## Sr6CSCl6 (P4/mmm, #123)
r2SCAN results
volume: 29.3 Å³ per atom

## MgHg2Te3 (Imm2)
PBEsol results
bulk modulus: 40 GPa

## BaCuO6I (P-31m, #162)
WC results
remark: doubtful: it includes the strain energy of another functional's geometry
energy relative to the P312 order: 200.1 meV/atom

## Mo3Ni2AgAl15 (Cm, #8)
SevenNet-0 (machine-learned potential) results
lowest optical phonon at the zone centre (negative if imaginary): 29.45 cm⁻¹

## Sr3SnS4 (Pm-3m, #221)
PBEsol results
density: 4.074 g/cm³
mean distance to the nearest neighbour: 2.961 Å
lattice constant a: 5.923 Å
mean distance from the Sr site to its 6 nearest neighbours: 2.962 Å

## Sr2Ni2As2N (C2/m), +1% uniaxial strain along [001]
PBEsol+DMFT results
largest lasting moment of a d shell in the paramagnet: 0.100 μB
largest instantaneous moment of a d shell: 1.083 μB
mass enhancement of the quasiparticles: 1.243

## InGa6N4As3 (R3m)
PBEsol results
energy of formation: -0.10 eV per atom

## MnFeZrGe2 (I-4m2), at 1.5 GPa
PBEsol results
change in volume: -0.888 %